DFT results

PBE+D3(BJ) gives rhombohedral InSbSeTe2 (space group R3m) ((0001) biaxial strain, ε∥ = -4.5%, ε⊥ = 0) a strain energy of 41.75 meV per atom and an average in-plane normal stress (+ tensile, − compressive) of -5.554 GPa.
GFN1-xTB (tight binding) gives orthorhombic ordered AlP0.75As0.25 (space group Pmm2) a Voigt–Reuss–Hill shear modulus of 35.88 GPa, a modulus of elasticity (Hill average) of 91.88 GPa, a ν (Hill average) of 0.280, an empirical Vickers hardness estimate of 5.418 GPa, a polycrystalline P-wave velocity of 6.635 km/s and an aggregate shear-wave velocity VS of 3.666 km/s.
r2SCAN gives Zr2Fe (space group I4/mcm) (+3.38% shear strain between [001] and [110]) a DOS within ~0.2 eV of EF of 0.869 states/eV per atom, a strain energy of 1.796 meV per atom and a shear stress σs of 0.881 GPa.
PBEsol gives t-zirconia (-1.5% strain applied along the [110] axis) an εs of 45. Experiment gives unstrained ZrO2 (tetragonal, P42/nmc) a static permittivity of 26 (ceramic, 298 K, at 100 kHz).
MACE-MPA-0 (machine-learned potential) gives trigonal CCr2 (space group P-3m1) a volume per atom of 10 Å^3/atom.
PBEsol predicts that Fe3IrPtNi (space group P4mm) (remark: not the ground state) has a formation energy per atom of 0.0 eV/atom.
PBEsol predicts that rhombohedral ordered In1.5Ga0.5O3 (space group R3) has a lattice parameter a of 5.379 Å, a lattice constant c of 14.19 Å, a density of 7.146 g/cc and a mean nearest-neighbour (NN) spacing of 2.047 Å.
WC predicts that tetragonal BaCrSb2 (space group I4/mmm) (at a pressure of 4.5 GPa) has a net spin moment of 0.0 μB/atom.
r²SCAN0 predicts that Pb3ZnSe4 (space group R-3m) has a theoretical minimum direct energy gap of 1.476 eV.
PBEsol predicts that rhombohedral ordered In0.5Ga0.5Bi (space group R3m) has a volume per atom of 35 Å^3/atom.
PET-MAD-S 1.6 (machine-learned potential) gives wurtzite InSb (space group P63mc) (started as Cmc21) a Voigt–Reuss–Hill shear modulus of 20.38 GPa, a modulus of elasticity (Hill average) of 52.92 GPa, an elastic constant C11 of 73.36 GPa, an elastic constant C12 of 32.33 GPa, an elastic constant C13 of 23.88 GPa and an elastic constant C33 of 86.35 GPa. As measured, InSb (F-43m) has a shear modulus of 23 GPa (isotropic average). As measured, InSb (zincblende, F-43m) has a Young's modulus of 61.9 GPa (isotropic polycrystal average).
EAM (force field) gives orthorhombic Fe2PtPd (space group Pmm2) (remark: without LO-TO splitting) a top zone-centre optical mode of 259 cm⁻¹.
LDA gives a two-dimensional structure of Al6Se5S an EA of 3.9 eV.
LDA gives double perovskite Ba2ScNbO6 (space group Fm-3m) a volume per atom of 13 Å^3/atom.
r2SCAN gives trigonal PtCuAl3 (space group P3m1) (biaxially strained by +1% in the (0001) plane) (remark: without LO-TO splitting) a top zone-centre optical mode of 378 cm⁻¹.
HSE06 gives rock salt calcium selenide (space group Fm-3m) a theoretical energy gap of 3.0 eV. When it is measured, the band gap is 3.85 eV (NaCl type, single crystal, 2 K, indirect, X conduction band to Γ valence band).